DFT results

reaction Ta((CH3)3CN)(CH3NCH2)(N(CH3)2)2* → Ta((CH3)3CN)(N(CH3)2)2* + CH3NCH2* on Al-terminated Al3Ta(110) by harmonic transition-state theory on RPBE//rev-vdW-DF2 (remark: the saddle has no imaginary mode on a rigid slab) => log10(k_f/s⁻¹) at 200 °C 4.8, log10(k_f/s⁻¹) at 300 °C 6.5, log10(k_f/s⁻¹) at 400 °C 7.6, 300 °C reverse rate constant per site at unit coverages, log10(k/s⁻¹) 4.1
rutile TiO₂ supercell (8 formula units) with 1 Zn substituting for Ti and 2 F for O, lowest arrangement found, stress-free, space group C2/m, the ideal rutile cell's axes a ≤ b, single domain at 0 K and fixed strain by r2SCAN+rVV10 with PBEsol's Born charges and ε∞ (remark: this method missed its lab check; undoped rutile TiO2 comes out much too soft) => lowest eigenvalue of ε(0) 45.1, second-largest eigenvalue of the total (electronic + ionic) dielectric tensor 106, largest principal static dielectric constant 173
c-[C(CH(CH₃)₂)CHCHC(CH₃)(O)CHCH]* + O* → c-[C(CH(CH₃)₂)CHCC(CH₃)(O)CHCH]* + OH* on Ru(101̄5) by r2SCAN+rVV10//rev-vdW-DF2 (remark: not checked against measurements) => reaction energy for separately adsorbed reactants and products 0.18 eV
amorphous Si₃N₄ with 4.3×10¹⁴ cm⁻² NH₂ and 4.3×10¹⁴ cm⁻² NH, reaction N-[C3H7Cl2Si]* + Ru(EtCp)2 → N-Ru(EtCp)* + [C3H7Cl2Si]EtCp (Ru(EtCp)2 = bis(ethylcyclopentadienyl)ruthenium) at a full inhibitor layer of trichloro(propyl)silane (bound by Si(nPr)Cl3 + H* → SiC3H7Cl2* + HCl; 2.6 per nm²), less one molecule per cell,, in-plane cell area 1.16 nm² by rev-vdW-DF2//r2SCAN+rVV10 (remark: not checked against measurements; its edge-sharing tetrahedra may be unusually reactive; one patch of a glass that a learned potential made; the separated products may be too high; the slab has a lower form) => reaction energy between isolated reactants and isolated products 3.08 eV
clean (001) surface of C54-type TiSi₂, reaction Ru(dmpd)2 → Ru(dmpd)* + dmpd* (with further changes of bonds; Ru(dmpd)2 = bis(2,4-dimethylpentadienyl)ruthenium), cell footprint 1.57 nm², gas pressure set to 10 Pa by transition-state theory on optB88-vdW//r2SCAN+rVV10 (remark: r2SCAN+rVV10 missed its lab check on sticking probabilities; a higher saddle may lie on the way; crowded by its periodic images; includes a rearrangement of the surface; other bonds change too; the adsorbed molecule has a nearly broken bond; the saddle may be that of another motion; the slab has a lower form; with estimated vibrations) => log10 k_fwd (k_fwd in s⁻¹, adsorbed reactant) at 250 °C -3.2
rutile GeO₂ (space group P4₂/mnm, no. 136), sodium-for-germanium substitution (Na_{Ge}) by r2SCAN => nearest-neighbour Na–O distance, charge state -2 2.03 angstrom, sodium displacement from the lattice site in the -2 charge state 0.02 angstrom, nearest-neighbour Na–O distance, charge state -3 2.03 angstrom, sodium displacement from the lattice site in the -3 charge state 0.00 angstrom
single hafnium atom substituted into the copper lattice 3.7 Å beneath the (110) face by rev-vdW-DF2 (remark: this method missed its lab check on pure metals) => reaction energy ΔE for host + Hf(s) → Hf-substituted host + Cu(s) 0.30 eV
AgZr₅Sb₃ (space group P6₃/mcm, no. 193), cell and coordinates from the r²SCAN meta-GGA by r2SCAN + Boltzmann transport with a constant mean free path (remark: not checked against measurements) => transverse Lorentz-force magnetoresistance Δρ/ρ (mean over three axes, B × MFP = 100 T nm) 3.2 %, transverse Lorentz-force magnetoresistance Δρ/ρ (mean over three axes, B × MFP = 1000 T nm) 66 %, longitudinal orbital MR (three-axis average, field × mean free path = 100 T nm) 1.4 %, longitudinal orbital MR (three-axis average, field × mean free path = 1000 T nm) 22 %
a-In–Ga–Zn–O with cation ratio In:Ga:Zn = 1:1:4, O atom (bonded to 3 In and 1 Zn; 2.93 Å from the defect) at interstitial H (charge -1; as H on metal; nearest metals In at 1.8 Å, In at 2.0 Å, Zn at 3.0 Å, Zn at 3.0 Å and Zn at 3.2 Å) by r2SCAN (remark: such values missed their lab check; a learned potential made the glass; usually not the lowest form at this charge; includes a lasting rearrangement of the glass) => ¹⁷O quadrupole coupling C_Q (eQV_zz/h) -2.96 MHz, electric-field-gradient (EFG) asymmetry η 0.56
formation of [Cr(OH)(H₂O)₄]⁺(aq) from [Cr(H₂O)₆]²⁺(aq) with release of H⁺ and H₂O into solution by r2SCAN-D4/SMD//B3LYP-D4 with 12 explicit outer waters (remark: the same calculation in ωB97M-V/SMD missed its lab check; the method's mean absolute error on like measurements is 2.6 log units) => dissociation constant (pKa, 25 °C) 2.6
bare NiSi(010), in the setting Pnma, whose b is the shortest axis, C atom (in CH3AlCl; bonded to 3 H and Al) of reacted AlMe2Cl (split into CH3AlCl (on Ni and Si) and CH3 (on Si)), coverage 0.89 per nm² by r2SCAN ΔSCF on r2SCAN+rVV10 geometries (remark: not checked against measurements; the thin slab distorts; the surface is metastable, as it has a lower form; other products may be lower) => C 1s XPS chemical shift vs. gas-phase Al(CH3)2Cl (its C bonded to 3 H and Al), corrected by adding the work function of the surface without the adsorbate -1.83 eV, initial-state part of the C 1s shift (relative to C bonded to 3 H and Al in gaseous AlMe2Cl, after adding the adsorbate-free surface's work function) 0.11 eV, final-state (screening) part of the C 1s shift (relative to C bonded to 3 H and Al in gaseous AlMe2Cl, after adding the adsorbate-free surface's work function) -1.94 eV
gaseous TiCl3(OiPr), name: trichloro(isopropoxo)titanium by binary-encounter-Bethe (BEB) theory on Hartree-Fock orbitals with an ωB97M-V threshold (remark: not checked against measurements; Hartree-Fock's electronic state may differ from DFT's) => total electron-impact ionization cross section Q_ion(12 eV) 0.115 Å², total electron-impact ionization cross section Q_ion(15 eV) 1.53 Å², total electron-impact ionization cross section Q_ion(20 eV) 6.23 Å², total electron-impact ionization cross section Q_ion(30 eV) 13.0 Å², total electron-impact ionization cross section Q_ion(50 eV) 18.9 Å², total electron-impact ionization cross section Q_ion(70 eV) 20.3 Å²
YSi (space group Cmcm, no. 63), carbon-for-silicon substitution (C_{Si}) by PBEsol + defect scattering theory (remark: not checked against measurements; another form has nearly the same energy) => orientationally averaged specific residual resistivity (dilute limit) 23.4 μΩ cm per at.%
gaseous GeFBr, name: bromofluorogermylene by ωB97M-V without VV10//ωB97X-D3(BJ) => net dipole moment 2.43 D
the reaction Al(CH3)(Cp)* → Al(Cp)* + CH3* on Al/Ni-terminated NiAl(110) by optB88-vdW//rev-vdW-DF2 (remark: this method puts whole depositions too far uphill) => reaction energy for separately adsorbed reactants and products 0.05 eV
the gas-phase dissociative electron attachment e⁻ + AsClBr → AsCl⁻ + Br by CCSD(T)//ωB97X-D3(BJ) (remark: not checked against measurements) => reaction threshold energy from thermochemistry at 0 K 1.22 eV
α-quartz SiO₂ (space group P3₂21, no. 154), arsenic-for-silicon substitution adjacent to a fluorine-for-oxygen substitution (As_{Si}–F_{O}), defect charge -1, electron spin 1/2, point symmetry ~C1 by r2SCAN on HSE06 geometries (remark: this charge is never the stable one) => sum of As atomic spin populations 0.67 electrons, sum of F atomic spin populations 0.03 electrons, sum of O atomic spin populations 0.28 electrons, sum of Si atomic spin populations 0.01 electrons
Si–O bond cleavage in Si(OH)₃-OB(OH)₃⁻ (borosilicate glass cluster model) by H₃PO₄ in aqueous solution, 1 M etchant, 3 more waters treated explicitly, associative channel by PBE0-D3(BJ)/SMD//B3LYP-D4 (remark: this method missed its lab check) => Δ‡G at 25 °C (greatest increase from the reactants or any preceding local minimum) 61.6 kJ mol⁻¹, log10 of the reaction rate per bond in 1/s from the Eyring equation at 25 °C with 1 M etchant 2.0
Mo (space group Im3̄m, no. 229), freestanding 1.78 nm (110) film, 8-atomic-layer slab, ordered H adsorption on the top side at 7.1 × 10¹⁴ atoms/cm², conduction along [11̄1̄] at 300 K, site-projected within atomic spheres by r2SCAN => relative contribution of atomic layer 6 from the top to the ballistic conductance 10.8 %, relative contribution of atomic layer 7 from the top to the ballistic conductance 10.1 %, relative contribution of atomic layer 8 from the top to the ballistic conductance 19.3 %
Si-I, substitutional boron atom adjacent to a substitutional indium atom (B_{Si}–In_{Si}), charge -1, spin 1/2, about C3v symmetry, nucleus: Si with 1 B at 2.04 Å and 3 Si at 2.39 Å, 2.04 Å from the atom with the most spin, mean of 3 alike by r2SCAN on HSE06 geometries => Voronoi atomic spin population ρ 0.010 electrons
CH₃C(O)OOH + Ge(OH)(SiH₃)₃ → CH₃COOH + Ge(OH)(SiH₃)₂(OSiH₃) (in water), pure water as a continuum only, non-dissociated solutes at 1 mol/L by DLPNO-CCSD(T)/CBS//B3LYP-D4 plus ωB97M-V/SMD solvation (remark: checked against only a few measurements) => ΔG of reaction (25 °C) -447.5 kJ mol⁻¹
polar Pca2₁ ZrO₂ with cation-site fractions of 3.12% In and 3.12% Nb, no applied stress, one quasirandom Zr₃₀InNbO₆₄ supercell, single-domain homogeneous reversal by way of the T phase (P4_2/nmc) by r2SCAN+rVV10 => volume per cation site (TS) 33.99 Å^3, theoretical bandgap (at the transition state) 3.78 eV
aqueous conversion of [NiF4(H2O)2]²⁻ (distorted octahedral, triplet) to [NiF4(H2O)]²⁻ (square pyramidal, triplet), equation balanced using liquid H2O by LC-ωPBE-D3(BJ)/SMD//B3LYP-D4 with no outer waters (remark: not checked against measurements; a species may have a lower form) => ΔG⦵ at 25 °C -2.9 kJ mol⁻¹
Al(C₂H₅)Br₂* → Al(C₂H₅)Br* + Br* on Al/Sc-terminated Al₃Sc(111) by optB88-vdW//rev-vdW-DF2 (remark: the same calculation in rev-vdW-DF2 missed its lab check) => reaction barrier measured from the adsorbed reactant 0.11 eV, saddle-point energy with respect to the gaseous reactant -1.98 eV
P21/c Hf₀.₅Zr₀.₅O₂ with 18.8% of the cations replaced by Lu, charge-balanced by O vacancies at 4.69% site concentration, 0 GPa, Hf₁₃Zr₁₃Lu₆O₆₁ quasirandom supercell, single configuration by HSE06 on r2SCAN+rVV10 geometries (remark: not checked against measurements; the polar phase is strongly distorted; the monoclinic phase is strongly distorted) => energy referenced to the polar Pca21 structure -41.8 meV per formula unit
alpha-Al₂O₃ (space group R3̄c, no. 167), interstitial gold atom (Auᵢ), net spin moment: 0 μB for charge +1, 1 μB for charge 0, metastable defect configuration for charge 0 by HSE06 (remark: one charge is never the lowest (negative U); it has rearranged away from the named sites) => generalised configuration coordinate offset ΔQ between the +1 and 0 charge states 4.43 amu^½ Å, largest atom displacement on changing charge state, +1/0 0.40 angstrom
wurtzite polymorph of ZnO, (0001) layer biaxially strained by -2% by r2SCAN+rVV10 => calculated density 5.889 g/cm3, effective polar phonon frequency perpendicular to c 414 1/cm, effective frequency of polar phonons polarized along c 414 1/cm
SiH₃Cl on Co/Si-terminated CoSi₂(110) by rev-vdW-DF2 (remark: this method missed its lab check; some starts fell apart, so it may be short-lived) => adsorption energy ΔE_ads (exothermic negative) -0.44 eV, formation energy taking SiH₄(g), HCl(g) and H₂(g) as reference states -1.19 eV
the gas-phase dissociative electron attachment e⁻ + Nb(NEt2) → Nb⁻ + NEt2 by r2SCAN-D4//ωB97X-D3(BJ) (remark: not checked against measurements; an atom's spin-orbit lowering may be too small) => reaction threshold energy from thermochemistry at 0 K 2.82 eV
gas-phase reaction Al(N(CH3)2)Cl2 → Al(N(CH3)2)Cl + Cl by optB88-vdW//PBE0-D3(BJ) (remark: not checked against measurements) => reaction enthalpy at 298 K 472.8 kJ mol⁻¹
gas-phase dissociation TaCl4(OtBu)⁺ → TaCl4 + OtBu⁺ (rearranged) by ωB97M-V//ωB97X-D3(BJ) (remark: not checked against measurements) => dissociation energy (T = 0 K) 0.46 eV
gas-phase dissociative electron attachment e⁻ + ZnEt(OSiH3) → ZnEt⁻ + SiH3O by PBE0-D3(BJ)//ωB97X-D3(BJ) (remark: not checked against measurements) => reaction threshold energy from thermochemistry at 0 K 3.72 eV